{"formula": "gaseous [(AlBr3)2]⁺", "case": "doublet, cation of: aluminium tribromide dimer", "xc": "ωB97X-D3(BJ)", "partial charge per Al atom (Hirshfeld) [e]": 0.37, "min. signed Hirshfeld charge on one Br atom [e]": -0.07, "maximum Hirshfeld partial charge among the Br atoms [e]": 0.12, "Hirshfeld spin population ρ_spin of each Al": 0.01, "minimum Hirshfeld spin population on any Br atom": 0.00, "most positive spin population of an individual bromine atom from Hirshfeld analysis": 0.48}
{"formula": "gaseous [AlMe2Cl]2", "case": "name: chlorodimethylaluminium dimer", "xc": "ωB97X-D3(BJ)", "partial charge per Al atom (Hirshfeld) [e]": 0.45, "lowest Hirshfeld charge on a single methyl ligand [e]": -0.19, "most positive methyl ligand charge (Hirshfeld) [e]": -0.18, "partial charge per Cl atom (Hirshfeld) [e]": -0.08}